When TaNb2W3 (P2/m, #10) is calculated with TM, the computed bandgap energy is 0.0 eV.

We ran HSE06 on V3Se2 (I4/mmm, #139) (keeping the V3S2 lattice) and found that its computed bandgap energy is 0.0 eV.

When ZnSiO3 (Amm2) is calculated with GGA-PBEsol, the computed bandgap energy is 2.9 eV.

When LiSrAs (P-6m2) (on the lattice of LiSrP) is calculated with CAM-B3LYP, the computed bandgap energy is 3.9 eV.